Formula & Space group & Case & Theory & Remark & Result \\
\hline
LaIrCoO$_6$ & P312 & under 8 GPa & MACE-MPA-0 (machine-learned potential) & - & cell volume per atom 12.4 Å3/atom \\
Y$_3$Ni$_2$MnAl$_3$ & P-62m & magnetic configuration: parallel & GAM & - & largest single-site spin moment (m$_{max}$) 3.373 μB \\
V2MoAl & P42/mmc & - & MACE-MPA-0 (machine-learned potential) & without LO-TO splitting & ω$_{max}$(Γ) 355 cm-1 \\
RhPt8 & I4/mmm & +1.5% uniaxial strain along [001], other dimensions held & HSEsol & - & calculated E$_g$ 0.00 eV \\
Sc2Nb2Fe2SiGe3 & Cm & +0.75% biaxial strain in the (100) plane & HSE06 hybrid DFT & - & cell volume per atom 15.8 Å3/atom \\
Ru$_2$Co$_3$Si$_{10}$ & R-3m & - & DFT-LDA & - & DOS within ~0.4 eV of E$_F$ 0.355 states/eV per atom \\
CaO4 & C2/c & - & SevenNet-l3i5 (machine-learned potential) & doubtful: it relaxed to a cell whose proportions differ from the given one's by over 8% & cell volume per atom 11.4 Å3/atom \\
Nb$_2$SnReSe$_8$ & Cm & ε = +2.25% along [010], all other strain components zero & GAM & - & DOS within ~0.4 eV of E$_F$ 0.420 states/eV per atom \\
ordered Ca$_{0.5}$Ba$_{0.5}$InCl$_3$ & R3 & - & PET-OMAD-S (machine-learned potential) & - & elastic constant C$_{44}$ 8.58 GPa; ν$_{VRH}$ 0.378; longitudinal wave speed c$_L$ in a polycrystal 2.853 km s⁻¹; isotropic aggregate V$_S$ 1.264 km s⁻¹; elastic Debye temperature θ$_D$ 132.8 K \\
NbTe$_2$ & P6$_3$/mmc & +2% biaxial strain parallel to (0001) & DFT-LDA & - & DOS within ~0.4 eV of E$_F$ 0.689 states/eV per atom \\
MgIn2Se2Te2 & C2 & - & HSE06 hybrid DFT & - & unit cell dimension a 8.575 Å; length of lattice vector b 12.02 Å; c-axis lattice parameter 6.114 Å; density 4.846 g/cm³; average nearest-neighbor distance ⟨d$_{NN}$⟩ 2.661 Å; angle between the a and c axes of the conventional cell 133.5 ° \\
Ti$_4$Co$_3$IrAs$_4$ & P-43m & - & PET-OMat-S (machine-learned potential) & - & cell volume per atom 15.4 Å3/atom \\